{"compound": "CaMg₂Pd₂Sn₂", "space_group": "R-3m, #166", "method": "r²SCAN", "Mg quadrupolar coupling magnitude [MHz]": 4.33, "highest ν_NQR(Mg) [MHz]": 1.30, "EFG V_zz (Pd) [×10²¹ V/m²]": 0.43, "asymmetry parameter of the electric field gradient at Pd": 0.00, "Pd quadrupolar coupling magnitude [MHz]": 6.92, "highest ν_NQR(Pd) [MHz]": 2.07}
{"compound": "FrKTe₂", "space_group": "P-62m, #189", "method": "r2SCAN+rVV10", "ΔE_f [eV per atom]": -1.0}
{"compound": "SiTe", "space_group": "Cmc21", "method": "r2SCAN+rVV10", "hole eff. mass (c direction) [m0]": 0.30, "b-axis hole effective mass [m0]": 1.2, "effective mass of holes in the a direction [m0]": 2.4}
{"compound": "Cs₃LaSm₂Te₆", "space_group": "C2/m, #12", "method": "HSE06", "remark": "4f levels left out", "computed lowest direct bandgap [eV]": 2.48, "computed energy gap including spin-orbit interaction [eV]": 1.71, "computed direct band gap with SOC [eV]": 2.36}
{"compound": "Sc₄BBr₅", "space_group": "C2/m, #12", "method": "r²SCAN", "shortest Sc–B bond length [Å]": 2.29, "shortest Sc–Br bond length [Å]": 2.70}
{"compound": "AcBiOS₂", "space_group": "P4/nmm, #129", "method": "r²SCAN", "EFG V_zz (Bi) [×10²¹ V/m²]": -64.3, "asymmetry parameter of the electric field gradient at Bi": 0.00, "Bi quadrupolar coupling magnitude [MHz]": 656, "highest ν_NQR(Bi) [MHz]": 109, "EFG V_zz (Ac) [×10²¹ V/m²]": 20.7, "asymmetry parameter of the electric field gradient at Ac": 0.00}
{"compound": "Ni₂Pt", "space_group": "Immm, #71", "method": "r²SCAN", "computed energy gap including spin-orbit interaction [eV]": 0.00}
{"compound": "Ca2Cu2ZrS5", "space_group": "C2/m", "method": "r²SCAN", "shortest Cu–S bond length [Å]": 2.29, "shortest Zr–S bond length [Å]": 2.58, "shortest Ca–S bond length [Å]": 2.82}
{"compound": "Na10CaSn12", "space_group": "I-43m", "system": "119Sn Mössbauer spectrum", "method": "r²SCAN", "isomeric shift of Sn referred to CaSnO₃ or SnO₂ [mm/s]": 2.26, "electric quadrupole splitting at the tin nucleus [mm/s]": 0.76, "EFG V_zz (Sn) [×10²¹ V/m²]": -8.39, "asymmetry parameter of the electric field gradient at Sn": 0.76}
{"compound": "Mg₂Ni₂Ga₃", "space_group": "C2/m, #12", "method": "r²SCAN", "reflection dip wavelength λ_dip [nm]": 480, "reflectance at the dip [%]": 50}
{"compound": "La3IrIn5", "space_group": "P-62m", "method": "r²SCAN", "remark": "metallic, and in good metals electrons carry most of the heat", "Pugh's ductility index (B/G)": 1.70, "v_l [km s⁻¹]": 3.77, "transverse speed of sound [km s⁻¹]": 2.17, "mean sound speed [km s⁻¹]": 2.41, "Debye temperature [K]": 239, "minimum lattice thermal conductivity κ_min [W/m-K]": 0.50}
{"compound": "Cu₁₂Zn₅Ga₂", "space_group": "C2/m, #12", "method": "r²SCAN", "EFG V_zz (Ga) [×10²¹ V/m²]": -5.33, "asymmetry parameter of the electric field gradient at Ga": 0.46, "Ga quadrupolar coupling magnitude [MHz]": 22.0, "highest ν_NQR(Ga) [MHz]": 11.4}
{"compound": "Y₂MgFe₂", "space_group": "P4/mbm, #127", "method": "r²SCAN", "EFG V_zz (Y) [×10²¹ V/m²]": 4.45, "asymmetry parameter of the electric field gradient at Y": 0.28, "EFG V_zz (Mg) [×10²¹ V/m²]": 1.55, "asymmetry parameter of the electric field gradient at Mg": 0.00, "Mg quadrupolar coupling magnitude [MHz]": 7.45, "highest ν_NQR(Mg) [MHz]": 2.24}
{"compound": "Ca3GaGe3", "space_group": "Imm2", "method": "r²SCAN", "4s orbital population per Ga atom (occupied states)": 1.2, "occupied Ga 4s band center relative to the Fermi level [eV]": -7.30, "4p orbital population per Ga atom (occupied states)": 2.6, "occupied Ga 4p band center relative to the Fermi level [eV]": -3.49, "4s orbital population per Ge atom (occupied states)": 1.5, "occupied Ge 4s band center relative to the Fermi level [eV]": -8.87}
{"compound": "Cs2Na2ZnAs2", "space_group": "R-3m", "method": "r2SCAN+rVV10", "5p orbital population per Cs atom (occupied states)": 5.9, "centroid of the occupied Cs 5p PDOS (E_VBM = 0) [eV]": -9.32, "3d orbital population per Zn atom (occupied states)": 9.9, "centroid of the occupied Zn 3d PDOS (E_VBM = 0) [eV]": -6.67, "4s orbital population per As atom (occupied states)": 1.8, "centroid of the occupied As 4s PDOS (E_VBM = 0) [eV]": -9.43}
{"compound": "Na₃Ti₂VTe₆", "space_group": "C2/m, #12", "method": "r2SCAN+rVV10", "density of states effective mass for electrons [m0]": 1.9, "N_C (300 K) [per cm³]": 6.4e+19, "energy offset of the next same-spin conduction band [eV]": 0.17, "energy separation to the opposite-spin conduction band minimum [eV]": 0.25, "hole eff. mass [m0]": 1.4, "DOS effective mass m*_DOS (holes) [m0]": 1.9}